## guanajuatite (bismuth selenide), (100) face, outermost layer Se, subsurface Bi
r2SCAN+rVV10 results
surface energy: 0.26 J/m2

## KReO4 [I41/a], (101) surface, ending in K over O
r2SCAN meta-GGA results
surface energy: 0.23 J/m2

## As2 Ba2 O8 Pd1 [C2/m], (20$\bar{1}$) face, outermost layer Ba, subsurface O
r2SCAN meta-GGA results
surface energy: 0.53 J/m2

## Bi1 La1 O4 [C2/c], (010) face, outermost layer 2 O, subsurface La
r2SCAN meta-GGA results
surface energy: 0.83 J/m2

## Mg3Hf2ZrN6 [C2/m], (131) surface, ending in Mg3Hf2ZrN6 over Mg3Hf2ZrN6
r2SCAN meta-GGA results
surface energy: 1.32 J/m2

## cesium copper tribromide [C222$_{1}$], (011) face, outermost layer Br, subsurface Cu (out of CuBr), half a plane of Br, Br (out of CuBr) and Br
r2SCAN+rVV10 results
surface energy: 0.29 J/m2

## As1 Cu1 In2 S2 [I$\bar{4}$m2], (001) face, outermost layer half a plane of Cu, subsurface S
r2SCAN meta-GGA results
surface energy: 0.27 J/m2

## TlSe-type InGaTe$_{2}$ [I4/mcm], (100) face, outermost layer Te, subsurface InGa
r2SCAN+rVV10 results
surface energy: 0.31 J/m2

## α-TiAu, (001) face, outermost layer Au, subsurface Ti
r2SCAN meta-GGA results
surface energy: 1.58 J/m2

## ammonium beryllium phosphate [Pna2$_{1}$], (100) face, outermost layer half a plane of H, subsurface half a plane of N$_{2}$H$_{4}$O$_{2}$, half a plane of H and Be
r2SCAN meta-GGA results
surface energy: 0.50 J/m2

## Sc5 Te4 [I4/m], (110) face, outermost layer Te, subsurface Sc
r2SCAN+rVV10 results
surface energy: 0.50 J/m2

## Hf1 Mg1 N2 [R$\bar{3}$m], (10$\bar{1}$4) face, outermost layer Hf1 Mg1 N2, subsurface Hf1 Mg1 N2
r2SCAN meta-GGA results
surface energy: 1.36 J/m2

## Al8 Fe5 [I$\bar{4}$3m], (110) face, outermost layer Al, subsurface Fe$_{3}$Al$_{2}$
r2SCAN meta-GGA results
surface energy: 1.50 J/m2

## Mg1 Sn5 Te6 [C2/m], (010) face, outermost layer Sn$_{2}$Te$_{2}$, subsurface MgSnTe$_{2}$
r2SCAN+rVV10 results
surface energy: 0.45 J/m2

## marcasite-type RuTe2 [Pnnm], (101) surface, ending in Te over Ru
r2SCAN meta-GGA results
surface energy: 0.74 J/m2

## Al1 Cl4 In1 [Pnma], (001) face, outermost layer Cl, subsurface Cl and 2 Cl
r2SCAN+rVV10 results
surface energy: 0.15 J/m2

## Co2 Ni1 [Cmcm], (100) face, outermost layer half a plane of Ni, subsurface Co
r2SCAN meta-GGA results
surface energy: 2.71 J/m2

## Ba1 Ga1 In1 [C2/m], (20$\bar{1}$) face, outermost layer Ba, subsurface Ga
r2SCAN meta-GGA results
surface energy: 0.49 J/m2

## La1 Ru2 Si2 [I4/mmm], (101) face, outermost layer Si, subsurface Ru
r2SCAN meta-GGA results
surface energy: 2.11 J/m2

## Al1 O6 Ta2 [P4$_{2}$/mnm], (001) face, outermost layer TaO$_{2}$, subsurface AlO$_{2}$
r2SCAN meta-GGA results
surface energy: 1.86 J/m2

## Ho5Sb3 [P63/mcm], (0001) surface, ending in half a plane of Ho over Ho3Sb3
r2SCAN+rVV10 results
surface energy: 1.19 J/m2

## Co2B [I4/mcm], (211) surface, ending in B over Co
r2SCAN meta-GGA results
surface energy: 2.61 J/m2

## In2Te [P-3m1], (01-11) surface, ending in In2Te over In2Te
r2SCAN+rVV10 results
surface energy: 0.38 J/m2

## LuPd2Si2 [I4/mmm], (103) surface, ending in Pd over Si
r2SCAN meta-GGA results
surface energy: 1.39 J/m2